hexagonal aluminum nitride in No. 186, substitutional Si solute on the Al site at the (0001) deformation fault (I2), defect charge of +1 by DFT (r2SCAN) => Bader charge of Si at the site nearest the fault plane 3.14 e, distance between silicon and its closest atom, for Si on the site nearest the fault plane 1.78 Å, silicon Bader net charge away from the fault (bulk-like site) 3.15 e, shortest interatomic distance to Si at a site far from the fault 1.778 Å
hydroxylated ($\bar{1}$11) surface of monoclinic HfO$_{2}$ with 2.3 terminal and 2.3 bridging OH groups per nm², F atom (bonded to N; one of 3 alike) of intact adsorbed NF3, surface coverage 0.76 nm⁻² by r2SCAN ΔSCF on r2SCAN+rVV10 geometries (remark: not checked against measurements; at best metastable, as a reacted form is lower) => ΔBE_initial(F 1s) vs. F bonded to N in NF$_{3}$(g) 0.54 eV